crystal & symmetry & case & functional & remark & result & observed \\
\hline
Mn2CoNi & Pmmm & - & GGA-PBEsol & - & mean density of states in a window of roughly ±0.4 eV centred on E$_{F}$ 1.255 states/eV per atom; largest on-site spin moment 2.212 μB & - \\
LaYCo4P4 & C2/m & -2% biaxial strain in the (001) plane & GGA-PBE & - & magnetic moment per atom 0.29 μB/atom & - \\
SbB$_{5}$N$_{6}$ & R32 & - & PBE+D3(BJ) & - & mean atomic volume 10.4 Å³/atom & - \\
AuAgPdSn & P3m1 & on the lattice of AuCuPdSn & GGA-PBE & doubtful & Fermi velocity averaged over the Fermi surface 7.679 10⁵ m/s & - \\
SnSi$_{5}$ & Imm2 & - & GFN1-xTB (tight binding) & without LO-TO splitting & highest-frequency Γ mode without LO–TO splitting 479 cm-1 & - \\
CdZnSSe & Pmm2 & at 0.5 GPa & LDA (VWN) & - & electron band mass 0.09 m0 & - \\
InP & - & - & rSCAN & - & reciprocal of the direction-averaged inverse hole effective mass 0.163 m0 & hole mass 0.64 m_e (density-of-states) \\
ordered Sn$_{0.2}$Ge$_{0.8}$Se$_{0.2}$Te$_{0.8}$ & Cm & +2% biaxial strain in the (010) plane & HSE06@PBE & - & computed lowest direct band-gap energy E$_{dir}$ 0.797 eV & - \\